Calculated properties

## InAl2NP2 in Imm2, at 8 gigapascals
DFT-r2SCAN results
distance from indium to the furthest atom in its first coordination sphere: 2.479 angstrom
volumetric strain: -6.462 %

## ordered Al0.25In0.25Ga0.5As0.75Sb0.25 in Amm2
DFT-r2SCAN results
distance from indium to the furthest atom in its first coordination sphere: 2.708 angstrom

## ordered In0.8Ga0.2As0.2Sb0.8 in Imm2, at 1.5 gigapascals
DFT-r2SCAN results
distance from indium to the furthest atom in its first coordination sphere: 2.793 angstrom
volumetric strain: -2.941 %

## ScInW2N6 in Pm, -2% biaxial strain in the (100) plane
DFT-HSE06 results
distance from indium to the furthest atom in its first coordination sphere: 2.465 angstrom
strain perpendicular to the (100) plane: 2.385 %